Formula  Symmetry  Case  Method  Formation energy per atom [eV per atom]  observed
KSiTe2  Fmm2, orthorhombic  -  DFT-r2SCAN  -0.59  -
NaSc2HfTaN5  Cm, monoclinic  -  DFT-r2SCAN  -1.73  -
NiIrGe2  P21/c  -  DFT-r2SCAN  -0.36  -
TiCr4As3S  C2/m  -  DFT-PBEsol  -0.46  -
Ti8N8H  F-43m  no spin  DFT-r2SCAN  -1.68  -
TiNiRh2 intermetallic  Cmcm, orthorhombic  -  DFT-r2SCAN  -0.58  -
Cs4RbBiNbO3  Cmc2_1, orthorhombic  -  r2SCAN+rVV10  -1.57  -
AlGe2AsO8  Immm, orthorhombic  -  r2SCAN+rVV10  -2.06  -
KBa31Ti7VN32  P1, triclinic  -  r2SCANh  -1.00  -
NbNi2 intermetallic  Immm, orthorhombic  -  DFT-r2SCAN  -0.21  -
GdAg8CuHg14Ga8S32  P1, triclinic  -  DFT-r2SCAN  -0.49  -
RbSbF6  R-3  -  DFT-r2SCAN  -2.79  -
Pb16PdZr4Ti11O48  Fmm2, orthorhombic  -  r2SCANh  -2.46  -
calcium gallium arsenide (Ca3GaAs3)  Pnma, orthorhombic  -  DFT-r2SCAN  -1.20  -
BaMn3Co8Si3P2  P4/mmm, tetragonal  -  DFT-r2SCAN  -0.57  -
sodium uranium oxide (NaUO3)  Pnma, orthorhombic  -  DFT-r2SCAN  -3.14  formation enthalpy = -1494.9 kJ/mol, or -3.0987 eV/atom (298.15 K, solution calorimetry)